Simulation summary

compound	theory	remark	adsorption energy at the step's foot, from the free atom (negative if bound) [eV]
a single Cr adatom at a close-packed step of Ni(100)	RPBE	the same calculation in r2SCAN+rVV10 missed its lab check on metal adatoms	-3.034